Calculated properties

formula	symmetry	case	theory	remark	result	lab value
MgCd2STe2	P3m1	Hg substituting for Cd (next to 3 S and 1 Te), 1 in 8	DD-RSH-CAM	-	computed widest gap in the density of states around EF 1.474 eV; computed ε(lowest unoccupied) − ε(highest occupied) 1.474 eV	-
rhombohedral MoS₂	-	Rh replacing Mo, site fraction 1/16	DFT (LDA)	doubtful: the moment doesn't fit the electron count, so bands are partly filled on this k-mesh	computed widest gap in the density of states around EF 0.240 eV; computed ε(lowest unoccupied) − ε(highest occupied) 0.000 eV	-
CoBaP₂O₇	#2	Si replacing P (site 1 of 2), site fraction 1/12	DFT-HSE06	doubtful	computed widest gap in the density of states around EF 2.135 eV	-
zinc-blende AlAs	-	-	DD-RSH-CAM	-	computed widest gap in the density of states around EF 2.267 eV; computed ε(lowest unoccupied) − ε(highest occupied) 2.267 eV	band gap 2.2 eV (zinc blende, 300 K)
Al₂Ga₆NP₇	#6	neutral interstitial H, 32-atom supercell	DFT-HSE06	doubtful: a hybrid seldom loses a moment, so this one has probably kept a false state from its start	computed widest gap in the density of states around EF 1.215 eV; computed ε(lowest unoccupied) − ε(highest occupied) 0.000 eV; total spin magnetic moment of the cell 0.000 μB; highest spin moment of any atom 0.000 μB	-
ScCaAsO	#51	-	DFT-HSE06	-	computed widest gap in the density of states around EF 0.473 eV; computed ε(lowest unoccupied) − ε(highest occupied) 0.473 eV	-
Cu2ZnGeS3Te	Cm	-	DD-PBE0+SOC	-	computed widest gap in the density of states around EF 0.779 eV; computed ε(lowest unoccupied) − ε(highest occupied) 0.779 eV	-
Ba3As2P	P-62m	-	r²SCAN+D3(BJ)	-	computed widest gap in the density of states around EF 0.642 eV; computed ε(lowest unoccupied) − ε(highest occupied) 0.642 eV	-